First-principles data

beta-Si3N4 (P63/m), carbon-on-silicon substitution next to a titanium-on-silicon substitution
functional: HSE06
trap level E_t − E_v (0/+): 0.77 eV
trap depth E_c − E_t (0/+): 5.00 eV
trap level E_t − E_v (-/0): 3.35 eV
trap depth E_c − E_t (-/0): 2.42 eV
trap level E_t − E_v (2-/-): 4.17 eV
trap depth E_c − E_t (2-/-): 1.60 eV

zinc tungsten nitride (ZnWN2) (P63/mmc), tungsten interstitial
functional: r2SCAN with HSE06 band edges
remark: further charges may be stable
E_ZPL (hole capture, initial charge +1): 0.55 eV
lattice reorganization energy λ (h⁺ capture, initial q = +1): 0.16 eV
⟨ħω⟩ (h⁺ capture, initial q = +1): 69 meV
Huang–Rhys factor S (lower bound, hole capture, q = +1): 2.2
classical barrier for nonradiative hole capture in charge state +1: 0.25 eV
E_em (radiative h⁺ capture, initial charge +1): 0.40 eV

hafnium oxide (HfO2) (Pca21), silicon-on-hafnium substitution next to an yttrium-on-hafnium substitution
functional: HSE06
pair binding energy (E_F at midgap, positive if bound): 0.35 eV
pair binding energy (E_F at the CBM, positive if bound): -0.08 eV
pair binding energy (neutral defects, positive if bound): 0.81 eV

Cd2OSe (I-42d), cadmium-on-selenium antisite defect
functional: DD-RSH-CAM
trap level E_t − E_v (+/2+): 1.10 eV
trap depth E_c − E_t (+/2+): 0.03 eV
trap level E_t − E_v (0/+): 1.14 eV
trap depth E_c − E_t (0/+): 0.00 eV